amorphous InGaZnO4 (cooled at 270 K/ps), 96 O atoms, defect-free, quenched sample 1 by r²SCAN with semicore states (remark: such values missed their lab check; a learned potential made the glass) => mean absolute C_Q(¹⁷O) (all sites) 3.76 MHz, average absolute ¹⁷O NQCC (C_Q) across the 53 sites bonded to 3 metal cations 4.86 MHz, average absolute ¹⁷O NQCC (C_Q) across the 43 sites bonded to 4 metal cations 2.42 MHz